First-principles data

CaIn2I8 (space group C2/m); r2SCAN+rVV10; mean Bader charge on calcium atoms: 1.52 e; mean Bader charge on indium atoms: 1.15 e; mean Bader charge on iodine atoms: -0.48 e
LuZnSn2 (space group P4/nmm); r²SCAN; mean Bader charge on lutetium atoms: 1.50 e; mean Bader charge on zinc atoms: -0.20 e; mean Bader charge on tin atoms: -0.65 e
triclinic C13H11BF2N2O (space group #2); r2SCAN+rVV10; mean Bader charge on carbon atoms: 0.19 e; mean Bader charge on hydrogen atoms: 0.08 e; mean Bader charge on boron atoms: 2.45 e; mean Bader charge on oxygen atoms: -1.32 e; mean Bader charge on nitrogen atoms: -1.41 e; mean Bader charge on fluorine atoms: -0.86 e
trigonal Zr2Ni4ZnAl (space group #164); r²SCAN; mean Bader charge on zirconium atoms: 1.62 e; mean Bader charge on nickel atoms: -1.20 e; mean Bader charge on zinc atoms: -0.03 e; mean Bader charge on aluminum atoms: 1.58 e